First-principles data

Compound; Symmetry; System; Theory; Remark; Result
NbWIr3Co3; Amm2; Cu substituting for Ir (site 1 of 2), 1 in 12; PBEsol; -; "density of states within about 0.4 eV of the Fermi energy 0.706 states/eV per atom; spin polarization near the Fermi level -3.89 %; cell spin magnetic moment 3.71 μB; largest on-site spin moment 0.809 μB"
In2AuNiPd; P3m1; neutral Pd antisite on the In site (next to 3 Au and 6 Pd), 30-site supercell; PBEsol; -; density of states within about 0.4 eV of the Fermi energy 0.501 states/eV per atom
Mo4TaCN4; P3m1; -; HSE06; -; density of states within about 0.4 eV of the Fermi energy 0.338 states/eV per atom
CuNi2Hf; I4/mmm; -; r²SCAN; -; density of states within about 0.4 eV of the Fermi energy 0.389 states/eV per atom
AlB2-type yttrium diboride; -; vanadium atom occupying an Y lattice site, 1 out of 8; SG4; -; density of states within about 0.4 eV of the Fermi energy 0.330 states/eV per atom
Mo2TiZr3N6; P-1; neutral missing N atom (next to 2 Mo, 1 Ti and 3 Zr), 36-site supercell; MS-B86bl; -; density of states within about 0.4 eV of the Fermi energy 0.395 states/eV per atom
Cr3Si-type PtMo3; -; Si atom occupying a Pt lattice site, 1 out of 8; SCAN+rVV10; -; density of states within about 0.4 eV of the Fermi energy 0.884 states/eV per atom
SrCuMnSe3; Cmcm; -; r²SCAN; -; "density of states within about 0.4 eV of the Fermi energy 0.436 states/eV per atom; spin polarization near the Fermi level 72.46 %; largest on-site spin moment 4.242 μB"
Ti2Ge; P4/nmm; -; HSE06; -; density of states within about 0.4 eV of the Fermi energy 0.653 states/eV per atom
ZrYN2; P4/mmm; -; r2SCAN+SOC; -; density of states within about 0.4 eV of the Fermi energy 0.232 states/eV per atom
Ge5Si2C; Pm; -; PBEsol; -; density of states within about 0.4 eV of the Fermi energy 0.132 states/eV per atom
Au4Pd2Sr; I4/mmm; neutral missing Sr atom, 28-site supercell; r²SCAN; -; density of states within about 0.4 eV of the Fermi energy 0.416 states/eV per atom
D024 TiPt3; P63/mmc; Ga substituting for Pt (site 1 of 2), 1 in 24; r²SCAN; -; density of states within about 0.4 eV of the Fermi energy 0.606 states/eV per atom
Ni2Nb2GeSi; Pmc2_1; -; r2SCAN+rVV10; -; density of states within about 0.4 eV of the Fermi energy 0.587 states/eV per atom
SnIrNb6; Pm-3; Pb atom occupying a Sn lattice site, 1 out of 4; mBEEF; -; density of states within about 0.4 eV of the Fermi energy 1.017 states/eV per atom
AlGa3Ca; I4mm; neutral missing Ca atom, 25-site supercell; PBEsol; -; density of states within about 0.4 eV of the Fermi energy 0.290 states/eV per atom
AlFeCr2; F-43m; -; v2-sregTM; doubtful; "density of states within about 0.4 eV of the Fermi energy 0.781 states/eV per atom; spin polarization near the Fermi level -87.29 %; largest on-site spin moment 1.644 μB"
CuY2Mg3; R-3m; Fe atom occupying a Cu lattice site, 1 out of 4; PBEsol; -; "density of states within about 0.4 eV of the Fermi energy 1.041 states/eV per atom; spin polarization near the Fermi level -11.53 %; largest on-site spin moment 2.646 μB"
Zr4CO; Pnc2; -; r2SCAN+SOC; -; density of states within about 0.4 eV of the Fermi energy 0.681 states/eV per atom
Ga5In3C6; Pm; -; PBEsol; -; density of states within about 0.4 eV of the Fermi energy 0.087 states/eV per atom
ZnAgCr4Te4Se4; Imm2; -; r²SCAN; -; "density of states within about 0.4 eV of the Fermi energy 0.254 states/eV per atom; spin polarization near the Fermi level 35.01 %; largest on-site spin moment 3.143 μB; ΔE_mix vs. F-43m Cr4AgZnTe8 and F-43m Cr4AgZnSe8 20.60 meV atom⁻¹"
ZrRu2PbO6; R3; neutral missing Pb atom, 40-site supercell; MS-PBEl; -; "density of states within about 0.4 eV of the Fermi energy 0.435 states/eV per atom; spin polarization near the Fermi level -60.01 %; cell spin magnetic moment 9.998 μB; largest on-site spin moment 1.017 μB"
Al3PtCa2; P6_3/mmc; -; r2SCAN+SOC; -; density of states within about 0.4 eV of the Fermi energy 0.327 states/eV per atom
Al2Pt9Mg; P4/mmm; neutral missing Pt atom (site 1 of 4), 48-site supercell; r²SCAN; -; density of states within about 0.4 eV of the Fermi energy 0.636 states/eV per atom